First-principles data

| Formula | Space group | Theory | Calculated direct gap Eg^dir [eV] |
|---|---|---|---|
| Nowotny–Juza lithium zinc phosphide | - | r2SCAN meta-GGA | 2.16 |
| Pb2Bi2Po5 | P-3m1 | HSE06 hybrid DFT | 0.38 |
| magnesium cadmium zinc telluride Mg2CdZnTe4 | I-42m | r²SCAN+rVV10 | 2.06 |
| MgHf(SO4)3 | R3c | HSE06 hybrid DFT | 6.73 |